{"formula": "HfCoSi", "sg": "F-43m", "xc": "GGA-PBEsol", "remark": "without LO-TO splitting", "highest optical phonon frequency at Γ [cm^-1]": 271}